Calculated properties

We ran r2SCAN on a (011)-oriented orthorhombic Hf2ZrPtAu2Al3 surface [Amm2] (Hf termination above Au) and found that its work function Φ is 3.7 eV.

When a (01-12)-oriented rhombohedral HoAu3Al7 surface [R-3c] (half a layer of Al termination above Al and AuAl) is calculated with r2SCAN, the work function Φ is 4.3 eV.

When the (0001) surface of Ba3NiIr2O9 [P63/mmc] (ending in BaO3 over Ir) is calculated with r2SCAN, the work function Φ is 3.9 eV.

When the (001) surface of L10 FePd [P4/mmm] (ending in Pd over Fe) is calculated with r2SCAN, the work function Φ is 4.6 eV.

We ran r2SCAN on a (001)-oriented orthorhombic Sc7AsS5 surface [Cmcm] (half a layer of S termination above Sc and S) and found that its work function Φ is 3.5 eV.

When a (110)-oriented Cr3Si-type Mo3Si surface (Si termination above Mo) is calculated with r2SCAN, the work function Φ is 4.6 eV.

When the (101) surface of YPd5As [P4/mmm] (ending in Pd over Pd and Pd) is calculated with r2SCAN, the work function Φ is 4.3 eV.

We ran r2SCAN on the (103) surface of La4Ni3O10 [I4/mmm] (ending in NiO over O) and found that its work function Φ is 3.7 eV.